Computed values

## α-AlF3(11-20), reaction AlCl2* + F* → Al vacancy + AlFCl2(g) at a top Al atom (originally bonded to 5 F), 1.39 nm² cell
rev-vdW-DF2//r²SCAN+rVV10 results
remark: not checked against measurements; a state may be metastable
energy to desorb the etch product: 2.95 eV

## chlorinated (-111) facet of m-HfO2 carrying 9.2 Cl per square nanometre, reaction HfH* + 3 Cl* → Hf vacancy + HfHCl3(g) at a top Hf atom (originally bonded to 4 O and 3 Cl), 1.31 nm² cell
ωB97M-V//r²SCAN+rVV10 results
remark: not checked against measurements; includes the strain of a crowded layer; may include a rearrangement of the surface
energy to desorb the etch product: 2.96 eV

## amorphous Al2O3 surface with an F coverage of 7.2 nm⁻², reaction AlI2* + F* → Al vacancy + AlFI2(g) at a top Al atom (originally bonded to 2 O and 2 F), 1.11 nm² cell
HSE06-D3(BJ)//r²SCAN+rVV10 results
remark: not checked against measurements; a state may be metastable; one patch of a glass that a learned potential made; the surface is metastable, as it has a lower form
energy to desorb the etch product: 3.27 eV

## fluorinated wz-ZnO(10-10), 11.9 F nm⁻², reaction Zn(CH3CN)* + 2 F* → Zn vacancy + ZnF2(CH3CN)(g) at a top Zn atom (originally bonded to 4 F and 1 O), 1.34 nm² cell
r²SCAN+rVV10 results
remark: not checked against measurements; the surface is metastable, as it has a lower form
energy to desorb the etch product: 3.08 eV

## fluorinated (010)-oriented beta-phase Ga2O3, fluorine areal density 11.6×10¹⁴ cm⁻², reaction Ga(CH3)3* → Ga vacancy + Ga(CH3)3(g) at a top Ga atom (originally bonded to 3 F and 2 O), 1.37 nm² cell
rev-vdW-DF2//r²SCAN+rVV10 results
remark: not checked against measurements; a state may be metastable; the surface is metastable, as it has a lower form
energy to desorb the etch product: 2.34 eV